First-principles data

Na1 Nb1 O2 (space group P6₃/mmc) | DFT (r2SCAN) | mass density: 5.64 g/cm^3 | decomposition energy (negative if stable): -88 meV per atom | cohesive energy: 5.76 eV/atom